Simulation summary

single Mo adatom on Ir(111) with both in-plane lattice constants reduced by 3% by r2SCAN+rVV10 → distance to the nearest Ir atom (at its lowest site) 2.35 Å, height above the clean surface's outermost atom (at its lowest site) 1.86 Å, Bader charge (at its lowest site) 0.83 e, magnitude of its Hirshfeld spin moment (at its lowest site) 0.00 μB, energy in the hcp hollow less that in the fcc hollow -0.100 eV